Simulation summary

We ran HSE06@PBE on ordered LiCd₀.₅Zn₀.₅P (R3m) (uniaxial [1-100] strain of -4.5%) and found that its calculated band gap is 1.51 eV. We ran mBJ on CsAlH4 (Pnma) and found that its calculated band gap is 7.08 eV.